1. SiH₂Cl₂/Mo(111): rev-vdW-DF2 (remark: some starts fell apart, so it may be short-lived) shortest Si–Mo bond length between adsorbate and surface 2.49 Å, shortest H–Mo bond length between adsorbate and surface 1.87 Å, shortest Cl–Mo bond length between adsorbate and surface 2.58 Å, d_max(Cl-Si) within the adsorbate 2.25 Å, d_max(Si-H) within the adsorbate 1.74 Å
2. gas-phase ion-pair formation e⁻ + SiEt(NMe2)3 → Si(NMe2)3⁺ + C2H5⁻ + e⁻: PBE0-D3(BJ)//ωB97X-D3(BJ) (remark: not checked against measurements) Eth (thermochemical, 0 K) 8.92 eV
3. BOC(CF₃)(CHC(CF₃)(O)) surface species on Rh(211): RPBE//rev-vdW-DF2 (remark: the same calculation in rev-vdW-DF2 missed its lab check) formation energy, gas references BH₃, H₂O, CH₄, HF and H₂ 9.19 eV
4. amorphous SiO₂ surface model (OH coverage = 4.1 nm⁻²), band of the Si-H stretch of SiH3 bonded to O (the higher in wavenumber of 2 such; 2 modes per cell) at the reacting site after the step O-H* + SiH3(NiPr2) → O-SiH3* + HNiPr2, supercell cross-section 1.5 nm²: rev-vdW-DF2 (remark: one small patch, and a learned potential made the glass; the product may have lower forms) mean internuclear distance r of the bonds taking part in the stretch 1.487 Å
5. the gas-phase dissociative electron attachment e⁻ + LaCp2 → LaCp⁻ + Cp: r2SCAN-D4//ωB97X-D3(BJ) (remark: not checked against measurements) Eth (thermochemical, 0 K) 3.44 eV
6. isolated Rh adatom on one pseudomorphic Rh layer grown on Ru(0001): DFT (PBEsol) (remark: not checked against measurements; the added element's arrangement is assumed) lowest hopping diffusion barrier 0.175 eV
7. bare Pt(111), one impact of a neutral 14.3 eV Xe atom, incident at 45° from the normal, on a line that passes 1.30 Å from Pt at the top and 0.93 Å from Pt at the top, slab at 0 K, at the moment of the greatest force on the projectile: PBEsol on r2SCAN geometries (remark: not checked against measurements; one trajectory, not a mean) potential energy U, with U = 0 for the slab at rest and the projectile infinitely far away 4.81 eV
8. decomposition of surface-bound CoO(CH₂CHCH₂) to surface-bound Co(CH₂CHCH₂) and oxygen adatom on Co(0001): harmonic transition-state theory on rev-vdW-DF2 (remark: this method missed its lab check on barriers) log₁₀ of the forward rate constant kf (s⁻¹) at 200 °C 8.7, log₁₀ of the forward rate constant kf (s⁻¹) at 300 °C 9.4, log₁₀ of the forward rate constant kf (s⁻¹) at 400 °C 9.9, log10 of the reverse rate coefficient in s⁻¹ per surface site at 300 °C, for unit coverages of the reacting species 11.0